Computed values

Crystal & Symmetry & System & Method & Remark & Formation energy [eV] \\
\hline
Ga6PAs2Sb3 & Cm & neutral Ga vacancy (next to 2 As and 2 Sb), 36-atom cell, from the pure elements & r2SCAN+rVV10 & doubtful: it includes the strain energy of another functional's geometry & 2.60 \\
Pb5Sn3SeTe7 & Cm & Va_Sn^{0} (site 1 of 3), supercell size: 48 atoms, reference: pure elements & PET-OMat-S (machine-learned potential) & - & 0.62 \\
Ca3Pt7Al2 & C2/m & Va_Ca^{0} (20-fold site), supercell size: 36 atoms, reference: pure elements & r2SCAN+SOC & doubtful: it includes the strain energy of another functional's geometry & 2.61 \\
BaCu2Sb2 & P4/nmm & Va_Sb^{0} (4-fold site), supercell size: 30 atoms, reference: pure elements & PBEsol & - & 1.10 \\
W2Ir9Pt & P4/mmm & neutral Ir vacancy (site 1 of 4), 48-atom cell, from the pure elements & PBEsol & - & 2.16 \\
Nb6Si5 & C2/c & neutral Nb vacancy (5-fold site), 44-atom cell, Si-rich & r2SCAN & - & 1.50 \\
Cu2InAlO4 & C2/m & neutral Al vacancy, 32-atom cell, from the pure elements & r2SCAN+rVV10 & doubtful: it includes the strain energy of another functional's geometry & 9.15 \\
Ru2CoAl3 & P4/mmm & Va_Ru^{0}, supercell size: 24 atoms, reference: pure elements & rSCAN & doubtful: it includes the strain energy of another functional's geometry & 1.44 \\